DFT results

Q: What does rev-vdW-DF2 give for NbF₅ (No. 85) (external pressure of 6 GPa) (remark: doubtful)?
A: The directionally averaged hole effective mass (harmonic mean) is 4.840 m_e.